First-principles data

Crystal & Case & Theory & Remark & C 1s XPS binding energy referred to the vacuum level of the surface before adsorption and calibrated to a single measured peak [eV] \\
\hline
α-cristobalite SiO2(101) with 4.9 single silanols per nm² & C atom (in C10H25HfN2O; bonded to 2 H, N and C; one of 2 alike) of the adsorbed product of the step O-Hf(NEtMe)3* + tBuOH → O-Hf(NEtMe)2(OtBu)* + HNEtMe (earlier: Hf(NEtMe)4 binds at O-H and loses NEtMe as HNEtMe), coverage 0.61 per nm² & r2SCAN ΔSCF on r2SCAN+rVV10 geometries & its lab check passed, but had no case like this; the product may have lower forms & 290.56 \\